Calculated properties

Formula & Symmetry & Method & Remark & Bulk modulus [GPa] \\
\hline
yttrium cobalt telluride (Y$_{2}$Co$_{2}$Te) & #187 & DFT (PBEsol) & - & 95 \\
yttrium scandium fluoride (YScF$_{6}$) & #225 & SevenNet-0 (machine-learned potential) & - & 84 \\
Pt-Nb-V compound Pt$_{4}$NbV$_{3}$ & #139 & DFT (PBEsol) & - & 266 \\
Hf-Zr-Ga compound HfZr$_{3}$Ga$_{2}$ & #42 & DFT (PBEsol) & - & 118 \\
K$_{2}$H$_{2}$S & #15 & PBEsol+SOC & - & 20 \\
cadmium niobium sulfide (Cd$_{2}$Nb$_{2}$S$_{7}$) & #12 & PET-OMat-S (machine-learned potential) & - & 29 \\
Cd$_{5}$ZnSTe$_{5}$ & #156 & PET-OMat-S (machine-learned potential) & - & 37 \\
scandium indium nitride (ScInN$_{2}$) & #99 & DFT (PBEsol) & - & 194 \\
rubidium yttrium indium sulfide (RbY$_{2}$InS$_{4}$) & #187 & DFT (PBEsol) & - & 47 \\
Ga$_{2}$InAsSb$_{2}$ & #44 & PET-MAD-S 1.6 (machine-learned potential) & - & 50 \\
sodium rhodium bromide (NaRhBr$_{6}$) & #148 & DFT (PBEsol) & - & 21 \\
silver zirconium selenide (AgZrSe$_{2}$) & #164 & optB88-vdW & - & 72 \\
Rb$_{2}$K$_{2}$Sr$_{3}$CaSb$_{4}$ & #42 & DFT (PBEsol) & - & 16 \\
TiNbF6 & Fm-3m & SevenNet-l3i5 (machine-learned potential) & - & 103 \\
silver iron iodide (AgFeI$_{4}$) & #82 & AM05 & not the ground state & 10 \\
barium strontium zirconium oxide (BaSrZr$_{2}$O$_{6}$) & #121 & rigid-ion Morse (force field) & - & 158 \\
Sr$_{2}$Ca$_{4}$TeSe$_{5}$ & #12 & DFT (PBEsol) & doubtful: it relaxed to a cell whose proportions differ from the given one's by over 8% & 47 \\
Y3CuIn2Al3 & P-62m & PET-OMAD-S (machine-learned potential) & - & 73 \\
iron platinum antimonide (FePt$_{2}$Sb) & #139 & SevenNet-l3i5 (machine-learned potential) & - & 167 \\
Cu3NbS2Te2 & Cmm2 & DFT (PBEsol) & - & 42 \\
Mg-Cu-Al compound MgCuAl & #107 & DFT (PBEsol) & - & 77 \\
titanium palladium silicide (TiPdSi$_{2}$) & #31 & DFT (PBEsol) & - & 161 \\
Ta-Mn-Rh compound TaMnRh$_{2}$ & #123 & HSE06 hybrid DFT & doubtful: it relaxed to a cell whose proportions differ from the given one's by over 8% & 219 \\
RuIr3Ga4 & Im-3m & DFT (PBEsol) & - & 245 \\
barium gallate (BaGa$_{2}$O$_{4}$) & #4 & SevenNet-0+D3(BJ) (machine-learned potential) & - & 71 \\
Ir-Pd-In-Ga compound Ir$_{4}$Pd$_{2}$InGa$_{5}$ & #139 & PET-OMAD-S (machine-learned potential) & - & 181 \\
CsRbTe & P42/mmc & PET-OMAD-S (machine-learned potential) & - & 12 \\
rubidium potassium thallium bromide (RbKTl$_{2}$Br$_{4}$) & #10 & DFT-LDA & - & 22 \\
TiTaW2Si2 & Fmm2 & MACE-MPA-0 (machine-learned potential) & - & 267 \\
zirconium niobium ruthenium carbide (ZrNbRuC) & #186 & MACE-MPA-0 (machine-learned potential) & - & 194 \\
Hf$_{2}$Cl$_{4}$I$_{3}$Br & #1 & rVV10 & - & 14 \\
magnesium bismuth fluoride (MgBi$_{2}$F$_{12}$) & #2 & rVV10 & - & 24 \\